First-principles data

Q: What does r2SCAN meta-GGA give for Ge segregated at the Σ3 (111)[1-10] symmetric tilt grain boundary in fcc Rh (A = 0.75 nm² per solute) (remark: not checked against measurements; the host has moments that may be an artifact)?
A: The E_seg^FS (substitutional site in bulk Rh → most stable site on either fracture surface, negative = bound) is -0.91 eV.